TaSiC2 (P3m1, #156), P3m1 order with 38% unlike pairs by TPSS (remark: doubtful: it includes the strain energy of another functional's geometry) -> enthalpy of formation -0.01 eV/atom
Rb2CaZnF6 (P4/mmm, #123) by LDA (remark: doubtful: it includes the strain energy of another functional's geometry) -> enthalpy of formation -3.18 eV/atom